Computed values

Within HSE06 ΔSCF on r2SCAN geometries, Ir at the Zr position in m-zirconia (charge -1, atom: Zr with 7 O at 2.05 to 2.31 Å, 3.7 Å from the defect) (remark: such values missed their lab check, which had only other elements) is found to have an EB(Zr 3d) − EB(Zr 3d, perfect crystal) of -0.43 eV.